Simulation summary

FeAsSe (11-1) surface (space group P2_1/c, #14), NSP calculation by r2SCAN+rVV10 -> specific surface energy 1.51 J m⁻²
chalcopyrite-type ZnSiP2 (102) surface by DFT (r2SCAN) -> specific surface energy 1.01 J m⁻²
Th3N4 (space group I-43d), (321) surface by DFT (r2SCAN) -> specific surface energy 1.37 J m⁻²
Pb12Bi2Se15 (0001) surface (space group R-3m, #166) by r2SCAN+rVV10 -> specific surface energy 0.15 J m⁻²
Ba2SrIr2O9 (10-10) surface (space group P6_3/mmc, #194) by DFT (r2SCAN) -> specific surface energy 0.62 J m⁻²
TlBiTi2O6 (01-12) surface (space group R3m, #160) by DFT (r2SCAN) -> specific surface energy 0.51 J m⁻²
TlGeTe2 (100) surface (space group I4/mcm, #140) by r2SCAN+rVV10 -> specific surface energy 0.34 J m⁻²
Sc2S3 (10-2) surface (space group C2/m, #12) by DFT (r2SCAN) -> specific surface energy 0.49 J m⁻²
BeSiAs2 (space group P-42c), (102) surface by DFT (r2SCAN) -> specific surface energy 1.21 J m⁻²
MgSiAs2 (100) surface (space group P4_12_12, #92) by DFT (r2SCAN) -> specific surface energy 0.50 J m⁻²
Bi4Sc2In6Ga4O21 (010) surface (space group Cm, #8) by DFT (r2SCAN) -> specific surface energy 1.03 J m⁻²
ZnSc8Hf6N15 (133) surface (space group C2/m, #12) by DFT (r2SCAN) -> specific surface energy 1.48 J m⁻²